| Formula | Space group | System | Method | Remark | Result |
|---|---|---|---|---|---|
| AlInO3 | R3c | +2% uniaxial strain along [1-100], other dimensions held | SevenNet-0 (machine-learned potential) | - | energy relative to the unstrained cell 4.125 meV/atom; uniaxial stress, positive in tension 6.125 GPa |
| Mo2W5 | Fmmm | -1.5% biaxial strain in the (001) plane | EAM (force field) | - | energy relative to the unstrained cell 12.48 meV/atom; mean in-plane stress, positive in tension -8.637 GPa |
| zirconium silicon sulfide | P4/nmm | +1.6% biaxial strain in the (110) plane, other dimensions held | PET-MAD-S 1.6 (machine-learned potential) | - | energy relative to the unstrained cell 7.530 meV/atom; mean in-plane stress, positive in tension 4.266 GPa |
| Bi4AsTe4I | C2/m | +3% biaxial strain in the (100) plane | PBE+D3 | - | energy relative to the unstrained cell 11.02 meV/atom; mean in-plane stress, positive in tension 1.663 GPa |
| Ge3Si13 | Cm | -1% uniaxial strain along [100] | Tersoff (force field) | - | energy relative to the unstrained cell 1.041 meV/atom; uniaxial stress, positive in tension -1.637 GPa |
| Ta3Ge4Si2 | C2 | +1.5% shear strain between [010] and [001] | PET-OMat-S (machine-learned potential) | - | energy relative to the unstrained cell 1.041 meV/atom; shear stress 1.443 GPa |
| GaAl3N4 | P3m1 | +4.5% shear strain between [1-100] and [0001] | PET-MAD-S 1.6+D3(BJ) (machine-learned potential) | - | energy relative to the unstrained cell 7.482 meV/atom; shear stress 5.018 GPa |
| SnNiAs2 | R3m | +2% uniaxial strain along [11-20] | PET-OMAD-S (machine-learned potential) | - | energy relative to the unstrained cell 1.409 meV/atom; uniaxial stress, positive in tension 1.012 GPa |
| AlCuAg | P3m1 | -1.2% uniaxial strain along [0001] | PET-OMAD-S (machine-learned potential) | - | energy relative to the unstrained cell 1.168 meV/atom; uniaxial stress, positive in tension -2.114 GPa |
| Si2GeSn | Pmm2 | +1% biaxial strain in the (001) plane | LDA | - | energy relative to the unstrained cell 1.726 meV/atom; mean in-plane stress, positive in tension 1.227 GPa |
| SnPbSeTe | P4/mmm | -1.5% biaxial strain in the (001) plane | MACE-MPA-0 (machine-learned potential) | - | energy relative to the unstrained cell 4.797 meV/atom; mean in-plane stress, positive in tension -1.677 GPa |
| MoW3Se7Te | P3m1 | +1% uniaxial strain along [1-100] | GFN1-xTB (tight binding) | - | energy relative to the unstrained cell 0.981 meV/atom; uniaxial stress, positive in tension 1.614 GPa |
| AuPd | R-3m | +2.25% biaxial strain in the (0001) plane, other dimensions held | EAM (force field) | - | energy relative to the unstrained cell 17.68 meV/atom; mean in-plane stress, positive in tension 7.447 GPa |
| tungsten ditelluride | - | 2D slab, -0.8% uniaxial strain in its plane, at right angles to a shortest lattice vector | Stillinger-Weber (force field) | - | energy relative to the unstrained cell 0.621 meV/atom; uniaxial stress, positive in tension -0.675 N/m |
| Ge2STe | R3m | +0.5% biaxial strain in the (10-10) plane | PBE | - | energy relative to the unstrained cell 0.216 meV/atom; mean in-plane stress, positive in tension 0.276 GPa |
| MoWNb2S8 | P3m1 | +3% biaxial strain in the (0001) plane, other dimensions held | r2SCAN+D3(BJ) | - | energy relative to the unstrained cell 26.77 meV/atom; mean in-plane stress, positive in tension 7.512 GPa |
| WSeS | Cm | +2% biaxial strain in the (001) plane | PBE+D3(BJ) | - | energy relative to the unstrained cell 11.53 meV/atom; mean in-plane stress, positive in tension 4.877 GPa |
| L12 GaFe3 | - | +3% uniaxial strain along [001], other dimensions held | PET-OMat-S (machine-learned potential) | - | energy relative to the unstrained cell 5.166 meV/atom; uniaxial stress, positive in tension 4.569 GPa |
| ZrHf4C4O | R3m | +1.6% uniaxial strain along [1-100], other dimensions held | MACE-MPA-0 (machine-learned potential) | - | energy relative to the unstrained cell 4.762 meV/atom; uniaxial stress, positive in tension 7.426 GPa |
| PbZrBa2O6 | P4/mmm | -1% uniaxial strain along [110] | PET-OMat-S+D3(BJ) (machine-learned potential) | - | energy relative to the unstrained cell 0.929 meV/atom; uniaxial stress, positive in tension -1.940 GPa |
| GaIn2P2Sb | P3m1 | +1.5% shear strain between [0001] and [11-20] | PBE+D3(BJ) | - | energy relative to the unstrained cell 0.445 meV/atom; shear stress 0.353 GPa |
| CoPdOSe | R3m | +1.5% uniaxial strain along [0001], other dimensions held | CHGNet 0.3.0 (machine-learned potential) | - | energy relative to the unstrained cell 0.260 meV/atom; uniaxial stress, positive in tension 0.722 GPa |
| Al2O3 | R-3 | -4.5% biaxial strain in the (0001) plane, other dimensions held | rigid-ion Morse (force field) | - | energy relative to the unstrained cell 84.83 meV/atom; mean in-plane stress, positive in tension -38.75 GPa |
| Al2PAs | P-4m2 | +1% uniaxial strain along [110] | PBEsol | - | energy relative to the unstrained cell 0.511 meV/atom; uniaxial stress, positive in tension 0.791 GPa |
| YScInAlO6 | R3 | +1.5% uniaxial strain along [1-100] | SevenNet-0 (machine-learned potential) | - | energy relative to the unstrained cell 1.462 meV/atom; uniaxial stress, positive in tension 2.560 GPa |
| Ge5SiN8 | F-43m | -1% biaxial strain in the (001) plane | PBE | - | energy relative to the unstrained cell 2.721 meV/atom; mean in-plane stress, positive in tension -4.264 GPa |
| Ti3SrBa2O9 | P4/mmm | -1.5% uniaxial strain along [100] | r2SCAN | - | energy relative to the unstrained cell 2.593 meV/atom; uniaxial stress, positive in tension -4.295 GPa |
| Zn4Hg3MgS8 | Pm | +2.25% uniaxial strain along [100] | SevenNet-0 (machine-learned potential) | - | energy relative to the unstrained cell 1.994 meV/atom; uniaxial stress, positive in tension 1.243 GPa |
| ScAlN2 | P4/mmm | +1.2% biaxial strain in the (100) plane | revPBE | - | energy relative to the unstrained cell 4.507 meV/atom; mean in-plane stress, positive in tension 5.762 GPa |
| Al2InGa2N5 | R3m | -1% biaxial strain in the (0001) plane | LDA | - | energy relative to the unstrained cell 3.638 meV/atom; mean in-plane stress, positive in tension -6.299 GPa |
| lithium hydride | Fm-3m | +0.8% uniaxial strain along [111] | PET-OMAD-S (machine-learned potential) | - | energy relative to the unstrained cell 0.136 meV/atom; uniaxial stress, positive in tension 0.754 GPa |
| Cu2TiZr | Amm2 | +1.6% biaxial strain in the (100) plane | EAM (force field) | doubtful: it relaxed to a cell whose proportions differ from the given one's by over 8% | energy relative to the unstrained cell 4.111 meV/atom; mean in-plane stress, positive in tension 2.556 GPa |